Calculated properties

We ran optB88-vdW on SiSSe [P3m1] and found that its elastic stiffness c33 is 37.14 GPa and its elastic stiffness c44 is 10.28 GPa.